First-principles data

1. amorphous In-Zn mixed oxide with a molar In-to-Zn ratio of 1:3, Zn atom (bonded to 4 O at 1.93 to 2.02 Å), quenched sample no. 7, free of defects: r²SCAN with semicore states (remark: such values missed their lab check; a learned potential made the glass) C_Q (e²qQ/h) of ⁶⁷Zn 17.4 MHz
2. amorphous Ga-Zn oxide (Ga:Zn = 1:5), Zn atom (bonded to 4 O; 3.74 Å from the defect) at interstitial H (charge -1; as H on metal; nearest metals Zn at 1.6 Å, Zn at 1.7 Å, Zn at 2.4 Å, Zn at 2.4 Å and Zn at 3.0 Å): HSE06 on r²SCAN geometries (remark: such values missed their lab check; a learned potential made the glass; usually not the lowest form at this charge) C_Q (e²qQ/h) of ⁶⁷Zn 19.6 MHz
3. amorphous Ga-Zn mixed oxide with a molar Ga-to-Zn ratio of 1:1, Zn atom (bonded to 4 O at 1.94 to 2.11 Å), quenched sample no. 6, free of defects: r²SCAN with semicore states (remark: such values missed their lab check; a learned potential made the glass; the sign means little, as η is near 1) C_Q (e²qQ/h) of ⁶⁷Zn -21.8 MHz
4. amorphous Ga-Zn mixed oxide with a molar Ga-to-Zn ratio of 1:2, Zn atom (bonded to 4 O; 3.65 Å from the defect) at an O vacancy with one H 4.0 Å away (charge -1; as H on metal; the missing O was bonded to 1 Ga and 2 Zn; the metals nearest to the vacant site are Zn at 1.4 Å, Zn at 1.7 Å, Ga at 2.1 Å, Ga at 3.1 Å and Zn at 3.2 Å): DFT (r2SCAN) (remark: such values missed their lab check; a learned potential made the glass; metals trap two of the electrons, and in HSE06 such forms are almost never as stable as charge +1) C_Q (e²qQ/h) of ⁶⁷Zn 19.1 MHz, electric-field-gradient (EFG) asymmetry η 0.61
5. amorphous In-Ga-Zn-O (In:Ga:Zn = 1:3:6), Zn atom (neighbours O at 1.98, 2.03, 2.13 and 2.39 Å; H at 1.69 Å; nearest metal Zn at 2.84 Å; 1.69 Å from the defect) at interstitial H (charge -1; as H on metal; nearest metals Zn at 1.7 Å, Zn at 1.9 Å, Zn at 2.0 Å, Zn at 3.1 Å and Zn at 3.4 Å): HSE06 on r²SCAN geometries (remark: such values missed their lab check; a learned potential made the glass; usually not the lowest form at this charge; includes a lasting rearrangement of the glass) C_Q (e²qQ/h) of ⁶⁷Zn -20.1 MHz, electric-field-gradient (EFG) asymmetry η 0.38
6. amorphous Ga-Zn mixed oxide with a molar Ga-to-Zn ratio of 2:1, Zn atom (bonded to 4 O at 1.92 to 2.01 Å), quenched sample no. 8, free of defects: LAK on r²SCAN geometries (remark: such values missed their lab check; a learned potential made the glass) C_Q (e²qQ/h) of ⁶⁷Zn 20.7 MHz
7. amorphous In-Zn mixed oxide with a molar In-to-Zn ratio of 1:2, Zn atom (bonded to 4 O; to 3 O without the defect; 3.70 Å from the defect) at an O vacancy holding two H (charge +2; as one H on metal and a hydroxyl; the missing O was bonded to 2 In and 1 Zn; nearest metals Zn at 1.9 Å, In at 2.0 Å, In at 2.0 Å, In at 3.2 Å and Zn at 3.9 Å): HSE06 on r²SCAN geometries (remark: such values missed their lab check; a learned potential made the glass) C_Q (e²qQ/h) of ⁶⁷Zn 43.5 MHz
8. amorphous In-Zn mixed oxide with a molar In-to-Zn ratio of 1:5, Zn atom (bonded to 4 O at 1.93 to 2.11 Å), quenched sample no. 5, free of defects: r²SCAN with semicore states (remark: such values missed their lab check; a learned potential made the glass) C_Q (e²qQ/h) of ⁶⁷Zn 22.1 MHz